Calculated properties

Q: What does r2SCAN-D4//ωB97X-D3(BJ) give for the gas-phase dissociative ionization e⁻ + Si(NMe2) → Si⁺ + NMe2 + 2 e⁻ (remark: not checked against measurements)?
A: The thermodynamic threshold (T = 0 K) is 12.09 eV.

Q: What does PBE0-D3(BJ)//ωB97X-D3(BJ) give for the gas-phase electron–SnF3Cl collision process yielding the SnF3⁺ fragment ion, a neutral Cl atom and 2 free electrons (remark: not checked against measurements)?
A: The thermodynamic threshold (T = 0 K) is 13.65 eV.

Task: estimate the PBE0-D3(BJ)//ωB97X-D3(BJ) result for SeO2⁻ formation by electron attachment to gas-phase SeO3 with loss of a neutral oxygen atom (remark: not checked against measurements).
Answer: thermodynamic threshold (T = 0 K) 0.06 eV

Q: What does ωB97M-V//ωB97X-D3(BJ) give for the dissociation of an isolated TeO2Br molecule into TeO2 and Br⁻ upon capture of a free electron (remark: not checked against measurements)?
A: The thermodynamic threshold (T = 0 K) is -2.55 eV.

Q: What does r2SCAN-D4//ωB97X-D3(BJ) give for the gas-phase dissociative ionization e⁻ + MoOCl(NEtMe) → MoO(NEtMe)⁺ + Cl + 2 e⁻ (remark: not checked against measurements; a ground state's spin is unsure)?
A: The thermodynamic threshold (T = 0 K) is 11.66 eV.

Task: estimate the ωB97M-V//ωB97X-D3(BJ) result for gas-phase dissociative attachment (e + CF2ClCF2Cl → Cl + CF2ClCF2⁻, anion made up of weakly associated fragments) (parent molecule: 1,2-dichlorotetrafluoroethane) (remark: not checked against measurements).
Answer: thermodynamic threshold (T = 0 K) 1.14 eV

Task: estimate the r2SCAN-D4//ωB97X-D3(BJ) result for the reaction MoO2Cl(OH)(g) + e⁻ → MoO2Cl⁺(g) + OH⁻(g) + e⁻ (remark: not checked against measurements).
Answer: thermodynamic threshold (T = 0 K) 12.28 eV

Q: What does CCSD(T)//ωB97X-D3(BJ) give for the gas-phase dissociative ionization e⁻ + AlCl2(OiPr) → AlCl(OiPr) + Cl⁺ + 2 e⁻ (remark: not checked against measurements)?
A: The thermodynamic threshold (T = 0 K) is 17.95 eV.

Q: What does ωB97M-V//ωB97X-D3(BJ) give for the gas-phase dissociative electron attachment e⁻ + RhCp(CO)(CNMe) → Rh(CO)(CNMe)⁻ + Cp (CNMe: methyl isocyanide) (remark: not checked against measurements)?
A: The thermodynamic threshold (T = 0 K) is 2.36 eV.

Task: estimate the ωB97M-V//ωB97X-D3(BJ) result for the gas-phase electron–BOCl2 collision process yielding the BOCl⁺ fragment ion, a neutral Cl atom and 2 free electrons (remark: not checked against measurements).
Answer: thermodynamic threshold (T = 0 K) 13.43 eV

Q: What does PBE0-D3(BJ)//ωB97X-D3(BJ) give for the gas-phase dissociative electron attachment e⁻ + AlMeBr → AlMe + Br⁻ (remark: not checked against measurements)?
A: The thermodynamic threshold (T = 0 K) is -0.17 eV.

Q: What does PBE0-D3(BJ)//ωB97X-D3(BJ) give for the gas-phase dissociative electron attachment e⁻ + ZnH(SMe) → ZnH + SMe⁻ (remark: not checked against measurements)?
A: The thermodynamic threshold (T = 0 K) is 1.57 eV.

Task: estimate the r2SCAN-D4//ωB97X-D3(BJ) result for the gas-phase dissociative ionization e⁻ + Ru(EtCp)Me(CO) → RuMe(CO) + EtCp⁺ + 2 e⁻ (remark: not checked against measurements; a ground state's spin is unsure).
Answer: thermodynamic threshold (T = 0 K) 11.40 eV

Q: What does PBE0-D3(BJ)//ωB97X-D3(BJ) give for the dissociation of an isolated RuI(CO)3 molecule into Ru(CO)3 and I⁻ upon capture of a free electron (remark: not checked against measurements)?
A: The thermodynamic threshold (T = 0 K) is -0.40 eV.

Q: What does PBE0-D3(BJ)//ωB97X-D3(BJ) give for the reaction IrOBr2(g) + e⁻ → IrOBr⁺(g) + Br⁻(g) + e⁻ (remark: not checked against measurements)?
A: The thermodynamic threshold (T = 0 K) is 9.21 eV.

Q: What does CCSD(T)//ωB97X-D3(BJ) give for the reaction HfOCl(g) + e⁻ → HfCl⁺(g) + O⁻(g) + e⁻ (remark: not checked against measurements)?
A: The thermodynamic threshold (T = 0 K) is 13.13 eV.